MnOsPtGa [F-43m] | PET-OMat-S (machine-learned potential) (remark: not the ground state) | polycrystalline shear modulus in the Voigt-Reuss-Hill approximation 71.59 GPa | Young's modulus (Voigt–Reuss–Hill average) 192.1 GPa | c11 251.5 GPa | c12 177.3 GPa | c44 110.9 GPa | isotropic Poisson ratio (VRH) 0.342